Calculated properties

tetragonal Al4PAs2Sb (space group P-42m), germanium-on-phosphorus substitution (Ge_{P}), 1 of 4 replaced
functional: PBEsol+D3(BJ)
remark: doubtful: it includes the strain energy of another functional's geometry
substitution energy: 1.72 eV

In4AsP3 (space group P-43m), Sn substituting for P, 1 in 12
functional: PET-OMAD-S (machine-learned potential)
substitution energy: 1.39 eV

rhombohedral Ge5SiN8 (space group R-3m), bismuth-on-germanium substitution (Bi_{Ge}) (4-fold site), 1 of 10 replaced
functional: r²SCAN
substitution energy: 4.59 eV

cubic SnTiBa2O6 (space group Fm-3m), lead-on-tin substitution (Pb_{Sn}), 1 of 4 replaced
functional: PET-MAD-S 1.6+D3(BJ) (machine-learned potential)
substitution energy: 2.91 eV

orthorhombic CuBe3O4 (space group Amm2), fluorine-on-oxygen substitution (F_{O}) (next to 4 Be), 1 of 16 replaced
functional: r²SCAN
remark: doubtful: it includes the strain energy of another functional's geometry
substitution energy: -1.61 eV

monoclinic Ti3HfSi4 (space group Pm), scandium-on-hafnium substitution (Sc_{Hf}), 1 of 4 replaced
functional: GGA-PBEsol
substitution energy: 0.09 eV

B20 CoSi (space group P213), Al substituting for Si, 1 in 16
functional: GGA-PBEsol
substitution energy: 0.33 eV

AuAg3Cu8Sn4 (space group Cm), Li substituting for Ag (next to 1 Ag, 7 Cu and 4 Sn), 1 in 6
functional: GGA-PBE
substitution energy: -0.81 eV

tetragonal ZrHfGe2O8 (space group I-4), niobium-on-germanium substitution (Nb_{Ge}) (site 1 of 2), 1 of 4 replaced
functional: GGA-PBEsol
remark: doubtful: it includes the strain energy of another functional's geometry
substitution energy: -2.26 eV

ilmenite (FeTiO3), nickel-on-iron substitution (Ni_{Fe}), 1 of 8 replaced
functional: GGA-PBEsol
remark: doubtful
substitution energy: 0.70 eV

rhombohedral AlAu4 (space group R-3m), germanium-on-aluminum substitution (Ge_{Al}), 1 of 7 replaced
functional: PET-MAD-S 1.6 (machine-learned potential)
substitution energy: 1.24 eV

monoclinic NbTaO5 (space group P2_1/m), fluorine-on-oxygen substitution (F_{O}) (next to 1 Nb and 1 Ta), 1 of 20 replaced
functional: r²SCAN
remark: doubtful: it includes the strain energy of another functional's geometry
substitution energy: 0.27 eV

trigonal NbTaS3Se (space group P3m1), aluminum-on-niobium substitution (Al_{Nb}), 1 of 4 replaced
functional: PET-MAD-S 1.6 (machine-learned potential)
remark: doubtful: it includes the strain energy of another functional's geometry
substitution energy: 2.19 eV

cubic InTe (space group Fm-3m), chlorine-on-tellurium substitution (Cl_{Te}), 1 of 16 replaced
functional: PET-OMAD-S (machine-learned potential)
substitution energy: -0.58 eV

fcc Al, substitutional tin dopant (Sn_{Al}), 1 of 27 replaced
functional: PET-OMAD-S (machine-learned potential)
substitution energy: 0.69 eV

monoclinic InZn2Sc3O8 (space group Cm), titanium-on-scandium substitution (Ti_{Sc}) (site 3 of 3), 1 of 6 replaced
functional: r²SCAN
substitution energy: 1.60 eV